DFT results

formula & symmetry & functional & remark & result \\
\hline
CoIr$_3$Ga$_4$ & #139 & r²SCAN & metallic, and in good metals electrons carry most of the heat & bulk modulus divided by modulus of rigidity 3.24; longitudinal sound velocity 4.71 km s⁻¹; transverse sound velocity 2.21 km s⁻¹; mean sound velocity v$_m$ 2.48 km s⁻¹; Debye temp. 311 K; minimal lattice thermal conductivity (k$_{min}$) 0.90 W/m-K \\
Mg3Pt2Al & Fd-3m & r²SCAN & - & Pt 5d PDOS per atom integrated over occupied states 9.3; Pt 5d-band center vs. E$_F$ (occupied states) -3.70 eV; Al 3p PDOS per atom integrated over occupied states 2.7; Al 3p-band center vs. E$_F$ (occupied states) -4.07 eV \\